Formula  System  Theory  Remark  Result
Ru at the Σ13 (320)[001] symmetric tilt grain boundary in fcc Cu  1.45 solute atoms per nm²  PBEsol  the same calculation in r2SCAN missed its lab check  solute segregation energy from its most stable site in bulk Cu to the most favourable segregation site (negative for exothermic segregation) -0.16 eV
P diffusion along the coincidence interface between Cu (111) and the Ta-terminated (0001) face of WC-type TaN  surface cell ratio 4:3, misorientation 30°, ε1 = -0.6% and ε2 = -0.6% in TaN  PBEsol  the same calculation in r2SCAN missed its lab check; an idealized interface  ΔE for moving the solute from its most stable bulk Cu site to the segregation site (negative = downhill) -0.75 eV
Ti interfacial diffusion along the coincidence boundary between Cu(111) and 3C-SiC(111) terminated by Si  surface cell ratio 13:9, misorientation 13.9°, ε1 = -1.4% and ε2 = -1.4% in SiC  r2SCAN  this method missed its lab check; an idealized interface  ΔE for moving the solute from its most stable bulk Cu site to the segregation site (negative = downhill) -0.95 eV